Simulation summary

MgVCo4Ga2 (P4/mmm)
functional: DFT (r2SCAN)
formation energy: -0.20 eV/atom

In2Al4N3Sb3 (Cm), on the lattice of In2Al4N3As3
functional: DFT (r2SCAN)
density of states within about 0.4 eV of the Fermi level: 0.200 states/eV per atom

Li3AgLu4S8 (P-3m1)
functional: DFT (r2SCAN)
density: 5.646 g/cm³
mean distance to the nearest neighbour: 2.691 Å
lattice constant a: 7.582 Å
lattice constant c: 6.410 Å
mean distance from the S site to its 6 nearest neighbours: 2.713 Å

InGaSSe (Pmn2_1), -2% biaxial strain in the (001) plane
functional: HSE06@PBE
calculated smallest direct gap: 2.361 eV